Simulation summary

| formula | case | method | remark | result |
|---|---|---|---|---|
| bare Cu(111) | ordered monolayer of the phosphonic acid C4H11O3P (R-PO(OH)2 → RPO3H* + ½ H2, R = butyl), 5.21 molecules per nm², 2 per cell | optB88-vdW on rev-vdW-DF2 geometries | not checked against measurements | per-molecule reaction energy ΔEr (from the uncoated surface and gaseous reactant, ΔEr < 0 favorable) -1.83 eV |
| pristine W(110) | ordered monolayer of the sulfonic acid C12H26O3S (R-SO3H → RSO3* + ½ H2, R = dodecyl), 4.04 molecules per nm², 2 per cell | BEEF-vdW on rev-vdW-DF2 geometries | not checked against measurements | per-molecule reaction energy ΔEr (from the uncoated surface and gaseous reactant, ΔEr < 0 favorable) -2.84 eV; φ (uncoated substrate) 5.07 eV |
| clean (001) surface of monoclinic WO₃ | ordered monolayer of the amine C6H7N (R-NH2 → RNH2*, R = phenyl), 1.84 molecules per nm², 1 per cell | BEEF-vdW on rev-vdW-DF2 geometries | not checked against measurements | per-molecule reaction energy ΔEr (from the uncoated surface and gaseous reactant, ΔEr < 0 favorable) -1.04 eV |
| pristine Ag(111) | ordered monolayer of the phosphonic acid C10H6F17O3P (R-PO(OH)2 → RPO3H* + ½ H2, R = 1H,1H,2H,2H-perfluorodecyl), 3.47 molecules per nm², 1 per cell | rev-vdW-DF2 | not checked against measurements | per-molecule reaction energy ΔEr (from the uncoated surface and gaseous reactant, ΔEr < 0 favorable) -1.71 eV; reaction energy per unit area relative to the uncoated surface and gas-phase molecules (negative = favorable) -5.9 eV/nm²; φ (uncoated substrate) 4.81 eV |
| bare Co(0001) | ordered monolayer of the carboxylic acid C13H26O2 (R-COOH → RCOO* + ½ H2, R = dodecyl), 3.81 molecules per nm², 1 per cell | rev-vdW-DF2 | not checked against measurements | per-molecule reaction energy ΔEr (from the uncoated surface and gaseous reactant, ΔEr < 0 favorable) -1.97 eV; reaction energy per unit area relative to the uncoated surface and gas-phase molecules (negative = favorable) -7.5 eV/nm²; φ (uncoated substrate) 5.22 eV |
| Al₂O₃(0001) (α phase, clean surface) | ordered monolayer of the phosphonic acid C12H11O3P (R-PO(OH)2 → RPO3H* + H*, R = biphenyl-4-yl, H* on a surface anion), 5.11 molecules per nm², 2 per cell | BEEF-vdW on rev-vdW-DF2 geometries | not checked against measurements; protons moved, so the layer isn't quite the equation's product; includes a rearrangement of the surface | per-molecule reaction energy ΔEr (from the uncoated surface and gaseous reactant, ΔEr < 0 favorable) -3.10 eV |
| bare Mo(110) | ordered monolayer of the phosphonic acid C11H23O3P (R-PO(OH)2 → RPO3H* + ½ H2, R = undec-10-enyl), 4.09 molecules per nm², 2 per cell | optB88-vdW on rev-vdW-DF2 geometries | not checked against measurements | per-molecule reaction energy ΔEr (from the uncoated surface and gaseous reactant, ΔEr < 0 favorable) -4.00 eV |
| adsorbate-free Cu₂O(111) | ordered monolayer of the carboxylic acid C13H26O2 (R-COOH → RCOO* + H*, R = dodecyl, H* on a surface anion), 4.84 molecules per nm², 3 per cell | rev-vdW-DF2 | not checked against measurements; a non-stoichiometric surface may be more stable; not every molecule is bonded to the surface; protons moved, so the layer isn't quite the equation's product; includes a rearrangement of the surface | per-molecule reaction energy ΔEr (from the uncoated surface and gaseous reactant, ΔEr < 0 favorable) -2.22 eV; reaction energy per unit area relative to the uncoated surface and gas-phase molecules (negative = favorable) -10.7 eV/nm² |
| pristine Au(111) | ordered monolayer of the carboxylic acid C9H18O2 (R-COOH → RCOO* + ½ H2, R = octyl), 5.49 molecules per nm², 2 per cell | rev-vdW-DF2 | not checked against measurements; without the herringbone reconstruction | per-molecule reaction energy ΔEr (from the uncoated surface and gaseous reactant, ΔEr < 0 favorable) -0.38 eV; reaction energy per unit area relative to the uncoated surface and gas-phase molecules (negative = favorable) -2.1 eV/nm²; φ (uncoated substrate) 5.47 eV |
| bare rutile TiO2(110) | ordered monolayer of the thiol C18H38S (R-SH → RS* + H*, R = octadecyl, H* on a surface anion), 3.49 molecules per nm², 2 per cell | BEEF-vdW on rev-vdW-DF2 geometries | not checked against measurements; sensitive to the slab's thickness; protons moved, so the layer isn't quite the equation's product | per-molecule reaction energy ΔEr (from the uncoated surface and gaseous reactant, ΔEr < 0 favorable) -1.50 eV |
| pristine Ru(0001) | ordered monolayer of the carboxylic acid C12H24O2 (R-COOH → RCOO* + ½ H2, R = undecyl), 5.29 molecules per nm², 1 per cell | optB88-vdW on rev-vdW-DF2 geometries | not checked against measurements | per-molecule reaction energy ΔEr (from the uncoated surface and gaseous reactant, ΔEr < 0 favorable) -2.57 eV |
| clean (-111) surface of monoclinic HfO₂ | ordered monolayer of the phosphonic acid C12H27O3P (R-PO(OH)2 → RPO3H* + H*, R = dodecyl, H* on a surface anion), 2.29 molecules per nm², 1 per cell | optB88-vdW on rev-vdW-DF2 geometries | not checked against measurements; protons moved, so the layer isn't quite the equation's product | per-molecule reaction energy ΔEr (from the uncoated surface and gaseous reactant, ΔEr < 0 favorable) -4.86 eV |
| bare TiN(100) | ordered monolayer of the sulfonic acid C12H26O3S (R-SO3H → RSO3* + ½ H2, R = dodecyl), 4.48 molecules per nm², 2 per cell | BEEF-vdW on rev-vdW-DF2 geometries | not checked against measurements | per-molecule reaction energy ΔEr (from the uncoated surface and gaseous reactant, ΔEr < 0 favorable) -3.02 eV; φ (uncoated substrate) 3.14 eV |
| hydrogen-terminated silicon (111) surface with a single hydrogen atom on every outermost silicon atom | ordered monolayer of the alkene C14H12 (Si-H* + R-CH=CH2 → Si-CH2CH2R*, R = biphenyl-4-yl), 5.21 molecules per nm², 2 per cell | BEEF-vdW on rev-vdW-DF2 geometries | not checked against measurements | per-molecule reaction energy ΔEr (from the uncoated surface and gaseous reactant, ΔEr < 0 favorable) -0.92 eV |
| pristine Ta(110) | ordered monolayer of the thiol C8H18S (R-SH → RS* + ½ H2, R = octyl), 5.21 molecules per nm², 2 per cell | optB88-vdW on rev-vdW-DF2 geometries | not checked against measurements | per-molecule reaction energy ΔEr (from the uncoated surface and gaseous reactant, ΔEr < 0 favorable) -3.37 eV |
| clean (-111) surface of monoclinic ZrO₂ | ordered monolayer of the carboxylic acid C13H26O2 (R-COOH → RCOO* + H*, R = dodecyl, H* on a surface anion), 4.51 molecules per nm², 2 per cell | rev-vdW-DF2 | not checked against measurements | per-molecule reaction energy ΔEr (from the uncoated surface and gaseous reactant, ΔEr < 0 favorable) -2.83 eV; reaction energy per unit area relative to the uncoated surface and gas-phase molecules (negative = favorable) -12.8 eV/nm² |